- AgCoO2 [R-3m]: PET-OMat-S+D3(BJ) (machine-learned potential) lowest optical phonon at the zone centre (negative if imaginary) 88.23 cm⁻¹
- InLiO [P4/mmm], biaxial ε∥ = -0.75%, (001) plane: SevenNet-l3i5 (machine-learned potential) lowest optical phonon at the zone centre (negative if imaginary) 127.0 cm⁻¹
- Co3Fe2Mn [Pmmm]: MEAM (force field) lowest optical phonon at the zone centre (negative if imaginary) 88.53 cm⁻¹
- Cd6SeTe5 [Cmmm]: PET-MAD-S 1.6 (machine-learned potential) lowest optical phonon at the zone centre (negative if imaginary) -37.32 cm⁻¹
- BeS2Zn [R-3m]: SevenNet-0 (machine-learned potential) lowest optical phonon at the zone centre (negative if imaginary) -77.26 cm⁻¹
- LaNaO6Zr2 [I-42m]: SevenNet-l3i5 (machine-learned potential) lowest optical phonon at the zone centre (negative if imaginary) -126.9 cm⁻¹
- GaIn3Te4 [P3m1]: PBE+D3(BJ) lowest optical phonon at the zone centre (negative if imaginary) 19.90 cm⁻¹
- PtPdGeSi [Pm]: PET-OMat-S (machine-learned potential) lowest optical phonon at the zone centre (negative if imaginary) 48.81 cm⁻¹
- BNbC2 [P3m1]: PET-OMat-S (machine-learned potential) lowest optical phonon at the zone centre (negative if imaginary) -250.2 cm⁻¹
- MoO6W [P4/n]: PBE lowest optical phonon at the zone centre (negative if imaginary) -204.5 cm⁻¹
- CoCu9Pt2 [P4/mmm]: MACE-MPA-0 (machine-learned potential) lowest optical phonon at the zone centre (negative if imaginary) 69.88 cm⁻¹
- Cd2SeTe [P3m1], -1.5% biaxial strain in the (0001) plane: PET-OMat-S (machine-learned potential) lowest optical phonon at the zone centre (negative if imaginary) 30.29 cm⁻¹